{"compound": "TaAu2 (11-22)", "space_group": "P6/mmm, hexagonal", "method": "DFT-r2SCAN", "surface energy [J/m2]": 1.7}
{"compound": "half-Heusler VCoSb", "expt.": "saturation moment per atom = 0.06 μB (C1b, annealed at 850 C, weak itinerant ferromagnet, static magnetization)", "method": "DFT-r2SCAN", "largest atomic moment [μB]": 1.56, "magnetisation [T]": 0.24, "size of the spin polarisation at Fermi level [%]": 100}
{"compound": "Li2Sr3Sc2O5S2 (105)", "space_group": "I4/mmm, tetragonal", "method": "DFT-r2SCAN", "remark": "may be polar", "surface energy [J/m2]": 1.1}
{"compound": "LiCaAs", "space_group": "Pnma, orthorhombic", "method": "DFT-HSE06", "calculated least direct gap [eV]": 1.86}